First-principles data

optB86b-vdW on r2SCAN geometries predicts that cadmium diffusing by the vacancy mechanism in Nb2N (diniobium nitride) (P-31m, trigonal) (on the Nb sublattice, in a pair with one Nb vacancy) (remark: not checked against measurements) has a solute–vacancy binding energy (positive = attractive) of 0.38 eV.

r2SCAN gives silver diffusing by the vacancy mechanism in AlIr (Pm-3m, cubic) (on the Al sublattice, in a pair with one Al vacancy) (remark: not checked against measurements; the ideal crystal is unstable in this method; may not be converged with the cell's size) a solute–vacancy binding energy (positive = attractive) of -0.27 eV.

PBEsol on r2SCAN geometries gives magnesium diffusing by the vacancy mechanism in NbC (niobium(IV) carbide) (Fm-3m, cubic) (on the Nb sublattice, in a pair with one Nb vacancy) (remark: not checked against measurements; the ideal crystal is unstable in this method) a solute–vacancy binding energy (positive = attractive) of -0.09 eV.

PBEsol on r2SCAN geometries predicts that germanium diffusing by the vacancy mechanism in WC (tungsten carbide) (P-6m2, hexagonal) (on the C sublattice, in a pair with one C vacancy) (remark: not checked against measurements) has a solute–vacancy binding energy (positive = attractive) of 0.22 eV.

optB86b-vdW on r2SCAN geometries gives ruthenium diffusing by the vacancy mechanism in HfC (hafnium monocarbide) (Fm-3m, cubic) (on the C sublattice, in a pair with one C vacancy) (remark: not checked against measurements) a solute–vacancy binding energy (positive = attractive) of 0.54 eV.

PBEsol on r2SCAN geometries gives Be migration by the vacancy mechanism in Pd2Si (P-62m) (on Pd's site, paired with a vacancy of Pd) (remark: not checked against measurements) a solute–vacancy binding energy (positive = attractive) of 0.09 eV.

RPBE on r2SCAN geometries predicts that Bi migration by the vacancy mechanism in Nb4N3 (I4/mmm) (on Nb's site, paired with a vacancy of Nb) (remark: not checked against measurements; the host rearranges differently round the pair and the lone vacancy) has a solute–vacancy binding energy (positive = attractive) of 1.78 eV.

r2SCAN predicts that Cu migration by the vacancy mechanism in ScAl (Pm-3m) (on Al's site, paired with a vacancy of Al) (remark: not checked against measurements) has a solute–vacancy binding energy (positive = attractive) of -0.05 eV.

RPBE on r2SCAN geometries gives bismuth diffusing by the vacancy mechanism in Al3Ni2 (P-3m1, trigonal) (on the Al sublattice, in a pair with one Al vacancy) (remark: not checked against measurements; the host rearranges differently round the pair and the lone vacancy; in the lowest pair an atom of Ni has filled the Al vacancy and left its own site empty) a solute–vacancy binding energy (positive = attractive) of 1.13 eV.

RPBE on r2SCAN geometries predicts that sodium diffusing by the vacancy mechanism in TiC (titanium monocarbide) (Fm-3m, cubic) (on the Ti sublattice, in a pair with one Ti vacancy) (remark: not checked against measurements) has a solute–vacancy binding energy (positive = attractive) of 2.21 eV.

r2SCAN gives gallium diffusing by the vacancy mechanism in Ti3SiC2 (titanium silicocarbide) (P63/mmc, hexagonal) (on the Si sublattice, in a pair with one Si vacancy) (remark: not checked against measurements) a solute–vacancy binding energy (positive = attractive) of -0.02 eV.

optB86b-vdW on r2SCAN geometries predicts that platinum diffusing by the vacancy mechanism in ZrC (zirconium monocarbide) (Fm-3m, cubic) (on the Zr sublattice, in a pair with one Zr vacancy) (remark: not checked against measurements) has a solute–vacancy binding energy (positive = attractive) of 2.65 eV.